Computed values

wurtzite AlN, Mo at the Al position, +3 charge state, 1 × 10²⁰ defects per cm³, excluding scattering by free carriers, isotropic average by PBEsol (partly with r2SCAN force constants) + T-matrix and Boltzmann transport (remark: the same calculation in r2SCAN missed its lab check on dopants that give free carriers; the defect's scattering is probably a little low; from a small supercell, whose images affect the defect strongly) => reduction in lattice thermal conductivity at 300 K 65 %, extra thermal resistivity at T = 300 K 6.0 m K/kW
a-GaZnO (Ga:Zn = 1:2), Zn atom (bonded to 3 O; to 4 O without the defect; 1.98 Å from the defect) at an O vacancy (charge 0; the missing O was bonded to 1 Ga and 3 Zn; nearest metals Zn at 1.5 Å, Ga at 1.7 Å, Zn at 2.0 Å, Zn at 3.1 Å and Zn at 3.2 Å) by LAK on r2SCAN geometries (remark: such values missed their lab check; a learned potential made the glass) => nuclear quadrupole coupling constant C_Q of ⁶⁷Zn -35.4 MHz
reaction Al(iPr-amd)* → Al* + iPr-amd* on Al-terminated θ-CuAl2(001), iPr-amd: N,N'-diisopropylacetamidinate by rev-vdW-DF2 (remark: this method puts whole depositions too far uphill) => reaction energy for separately adsorbed reactants and products -0.33 eV
Al3Ti (space group I4/mmm), interstitial O, D022 structure by PBEsol + defect scattering theory (remark: not checked against measurements) => direction-averaged residual resistivity per atomic percent in the dilute limit 21.0 μΩ cm per at.%
the reaction SiF3I* → SiF3* + I* on CoSi(100) by non-spin-polarized r2SCAN+rVV10//rev-vdW-DF2 in VASP (remark: the same calculation in rev-vdW-DF2 missed its lab check; these minima needn't be the lowest) => forward barrier height from the neighbouring reactant-side minimum to the transition state 0.224 eV, activation energy for the back reaction from the local minimum just after the saddle point 0.925 eV
a-InZnO (In:Zn = 2:1), In atom (with a share of the trapped electrons; neighbours O at 2.08, 2.13 and 2.13 Å; nearest metal In at 2.71 Å; 3.49 Å from the defect) at interstitial H (charge -1; as a hydroxyl; nearest metals Zn at 2.2 Å, In at 2.6 Å, Zn at 2.9 Å, In at 3.1 Å and In at 3.1 Å) by DFT (r2SCAN) (remark: a learned potential made the glass; the structure isn't a minimum in HSE06; it may ionize in a larger cell; metals trap two of the electrons, and in HSE06 such forms are almost never as stable as charge +1; includes a lasting rearrangement of the glass) => number of s electrons gained within the atom's sphere on introducing the defect 0.10
HfZrO4 (space group Pc), Cu on Hf's site, an ordered alloy, in its lowest form at each charge by DD-r2SCAN (remark: not checked against measurements) => lowest eigenvalue of the elastic dipole tensor in charge state -3, with the Fermi level at the VBM (positive for lattice expansion) 4.4 eV, intermediate principal double-force moment of the defect (elastic dipole, positive = expansive), charge -3, Fermi level at the top of the valence band 14.7 eV, largest eigenvalue of the defect force-dipole tensor at charge -3, with the Fermi level at the valence band edge (positive when the defect expands the lattice) 16.0 eV
3C-SiC, Cl at the C position, chemical potentials referenced to the elemental phases by rev-vdW-DF2 with HSE06 band edges (remark: not converged with the cell's size; an unsure finite-size correction; not checked against measurements) => midgap formation energy 3.19 eV, lowest-formation-energy charge state at midgap 3 e
a-GaZnO (Ga:Zn = 1:5), Zn atom (neighbours O at 1.86, 1.93 and 1.96 Å; nearest metal Ga at 2.52 Å; 2.68 Å from the defect) at an O vacancy holding one H (charge 0; as H on metal; the missing O was bonded to 1 Ga and 3 Zn; nearest metals Ga at 1.7 Å, Zn at 2.2 Å, Zn at 2.3 Å, Zn at 2.7 Å and Zn at 3.3 Å) by HSE06 on r2SCAN geometries (remark: not checked against measurements; a learned potential made the glass; it may ionize in a larger cell; the isotropic part lacks core polarization; this form is never the stable one in HSE06) => isotropic part of the ⁶⁷Zn hyperfine interaction 134 MHz, principal ⁶⁷Zn hyperfine coupling constant of smallest magnitude 119 MHz, intermediate-magnitude principal value of the ⁶⁷Zn hyperfine tensor 123 MHz, largest-magnitude principal component of the zinc-67 hyperfine interaction 159 MHz
CH2CHCH2(ads) → CH2CHCH(ads) + H(ads) on Si-terminated NiSi2(111) by optB88-vdW//rev-vdW-DF2 (remark: not checked against measurements) => reaction energy for separately adsorbed reactants and products 0.21 eV
(111) face of bare copper, ordered monolayer of the alkyne C6H10 (R-C≡CH → RCC* + ½ H2, R = butyl), 3.64 × 10¹⁴ molecules/cm², 1 per cell by r2SCAN+rVV10 on rev-vdW-DF2 geometries (remark: not checked against measurements) => average reaction energy per adsorbate (uncoated surface and gas as reference, negative = favourable) -1.27 eV, substrate work function before coating 4.95 eV
CaAl4 (space group I4/mmm, no. 139), Al-on-Ca antisite defect by PBEsol + dilute-defect thermodynamics (remark: not checked against measurements) => apparent activation energy of defect formation at 300 °C in the perfectly stoichiometric compound 0.51 eV, E_f^eff (300 °C, 0.2 at.% excess Al) 0.00 eV, E_f^eff (300 °C, 0.2 at.% excess Ca) 3.07 eV
amorphous InGaZnO4, Ga atom (with a share of the trapped electrons; neighbours O at 1.83, 1.89 and 1.91 Å; nearest metal In at 2.66 Å; 1.68 Å from the defect) at an O vacancy (charge 0; the missing O was bonded to 1 In, 1 Ga and 1 Zn; nearest metals In at 1.6 Å, Ga at 1.7 Å, Zn at 2.2 Å, Zn at 3.0 Å and Ga at 3.6 Å) by DFT (r2SCAN) (remark: a learned potential made the glass) => number of s electrons gained within the atom's sphere on introducing the defect 0.07
product complex of the gas-phase ligand exchange IrCp(CO)2 + Al(CH3)3 → Ir(CH3)(CO)2 + Al(CH3)2Cp, spin singlet by ωB97X-D3(BJ) => ΔS(298 K, 1 bar) relative to separated reactants -185.8 J/(mol K), length of the additional Ir-Al bond between the two reactants 2.45 Å, MBO of the extra Ir–Al bond between the two reactants 0.66, sum of Hirshfeld charges on the atoms of the first reactant 0.15 e
polar orthorhombic Hf0.5Zr0.5O2 (space group 29) with a cation-site Si fraction of 6.25%, (111) film with εxx = εyy = 0% in the film plane, one Hf15Zr15Si2O64 SQS supercell, homogeneous reversal via space group Pbcm, O atoms traversing the cation planes by DFT-LDA (remark: the same calculation in r2SCAN+rVV10 missed its lab check; real films switch at far lower fields) => theoretical intrinsic coercivity from the steepest slope of the polarization-reversal path, forward 17.9 MV/cm, intrinsic coercive field from the maximum slope of the switching path, backward 23.0 MV/cm
bare Mo(110) versus dried amorphous SiO2, with strained, exposed Si and 1.4 free OH per nm², initial uptake of MoCl5 after the inhibitor (dimethylamino)trimethylsilane (100 Pa; a full layer wherever it stays), under 10 Pa of precursor by transition-state theory on rev-vdW-DF2//r2SCAN+rVV10 (no better than guessing on published processes) (remark: this method missed its lab check on sticking probabilities; first steps on ideal surfaces, not a film's selectivity; one patch of a glass that a learned potential made; the limits are for a further step that takes 1 s or no time; the slab has a lower form; this approach missed its lab check on selectivity; uptake on Mo(110) may be too high) => lower limit of log10 of the uptake rate on Mo(110) over that on dried SiO2 (400 °C) 7.5, lower limit of log10 of the uptake rate on Mo(110) over that on dried SiO2 (550 °C) 7.0, upper limit of log10 of the uptake rate on Mo(110) over that on dried SiO2 (400 °C) 10.5, upper limit of log10 of the uptake rate on Mo(110) over that on dried SiO2 (550 °C) 11.7